Computed values

Formula & Case & Functional & Remark & per-cell infrared absorption intensity for light polarized normal to the surface [km/mol] \\
\hline
alpha-cristobalite SiO$_{2}$ (101) surface carrying 4.9 × 10¹⁴ single silanols/cm² & band of the symmetric C-H stretch of CH3 bonded to N (6 modes per cell) at the reacting site after the step Ge-O-H* + Hf(NMe2)4 → Ge-O-Hf(NMe2)3* + HNMe2 (earlier: GeCl4 binds at O-H and loses Cl as HCl, then H2O replaces the grafted group's Cl with OH, releasing HCl (three times)), 1.6 nm² supercell & r2SCAN+rVV10 & not checked against measurements; the product may have lower forms & 160 \\